Formula, Space group, Case, Functional, Remark, Result
4H-SiC, P63mc, "interstitial Ti, net spin 0 μB at charge +4 and 1 μB at charge +3", r2SCAN, an unsure charge correction; one charge would lose its carrier to a band; such values missed their lab check, "Franck–Condon energy E_FC in final charge state +4, from the ground-state geometry of initial charge state +3 0.39 eV; S (q = +4, from the q = +3 geometry) 7.1; effective vibrational quantum ħΩ at charge +4 along the generalized coordinate Q between charge states +4 and +3 48 meV; Franck–Condon energy E_FC in final charge state +3, from the ground-state geometry of initial charge state +4 0.41 eV; S (q = +3, from the q = +4 geometry) 7.2; effective vibrational quantum ħΩ at charge +3 along the generalized coordinate Q between charge states +4 and +3 49 meV"
β-N4Si3, -, "H_i, total magnetic moment 0 μB for q = +1 and 1 μB for q = 0, metastable configuration at q = 0", HISS, one charge is never the lowest (negative U); from an extrapolated curve; such values missed their lab check, "Franck–Condon energy E_FC in final charge state 0, from the ground-state geometry of initial charge state +1 1.11 eV; S (q = 0, from the q = +1 geometry) 18"
baddeleyite-type HfO2, -, "Ir_i, net spin moment: 1 μB for charge +2, 0 μB for charge +1", HSE06, such values missed their lab check, "Franck–Condon energy E_FC in final charge state +2, from the ground-state geometry of initial charge state +1 0.92 eV; S (q = +2, from the q = +1 geometry) 26; effective vibrational quantum ħΩ at charge +2 along the generalized coordinate Q between charge states +2 and +1 29 meV; Franck–Condon energy E_FC in final charge state +1, from the ground-state geometry of initial charge state +2 0.99 eV; S (q = +1, from the q = +2 geometry) 27; effective vibrational quantum ħΩ at charge +1 along the generalized coordinate Q between charge states +2 and +1 31 meV"
quartz (O2Si), "P3_221, No. 154", "N_O, net spin moment: 1 μB for charge 0, 0 μB for charge -1", HISS, such values missed their lab check, "Franck–Condon energy E_FC in final charge state 0, from the ground-state geometry of initial charge state -1 1.38 eV; S (q = 0, from the q = -1 geometry) 22; effective vibrational quantum ħΩ at charge 0 along the generalized coordinate Q between charge states 0 and -1 53 meV; Franck–Condon energy E_FC in final charge state -1, from the ground-state geometry of initial charge state 0 1.41 eV; S (q = -1, from the q = 0 geometry) 21; effective vibrational quantum ħΩ at charge -1 along the generalized coordinate Q between charge states 0 and -1 59 meV"
diamond cubic Si, -, "As_Si–C_Si, net spin moment: 0 μB for charge +1, 1 μB for charge 0", r2SCAN, the pair isn't bound at some charges; from an extrapolated curve; such values missed their lab check, "Franck–Condon energy E_FC in final charge state 0, from the ground-state geometry of initial charge state +1 0.44 eV; S (q = 0, from the q = +1 geometry) 22"
wurtzite GaN, -, "As_N, net spin moment: 1 μB for charge +1, 0 μB for charge 0", HISS, such values missed their lab check, "Franck–Condon energy E_FC in final charge state +1, from the ground-state geometry of initial charge state 0 0.50 eV; S (q = +1, from the q = 0 geometry) 11; effective vibrational quantum ħΩ at charge +1 along the generalized coordinate Q between charge states +1 and 0 36 meV; Franck–Condon energy E_FC in final charge state 0, from the ground-state geometry of initial charge state +1 0.59 eV; S (q = 0, from the q = +1 geometry) 12; effective vibrational quantum ħΩ at charge 0 along the generalized coordinate Q between charge states +1 and 0 43 meV"
β-Ga2O3, -, "C_i, net spin moment: 0 μB for charge +4, 1 μB for charge +3", DD-r2SCAN, one charge is never the lowest (negative U); from an extrapolated curve; such values missed their lab check, "Franck–Condon energy E_FC in final charge state +3, from the ground-state geometry of initial charge state +4 1.98 eV; S (q = +3, from the q = +4 geometry) 40"